DFT results

## CdNi2O3 (P-3m1), start: r²SCAN
G0W0@r2SCAN results
band gap by G0W0 from r2SCAN: 1.39 eV
least direct gap within one spin by G0W0 from r2SCAN: 1.43 eV
splitting of the conduction edge between the spins by G0W0 from r2SCAN: 0.00 eV
splitting of the valence edge between the spins by G0W0 from r2SCAN: 0.00 eV

## Be3 Se4 Zn1 (No. 121)
r2SCAN+rVV10 results
density: 4.63 g/cm³
energy above competing phases: 14 meV/atom
cohesive energy: 3.92 eV/atom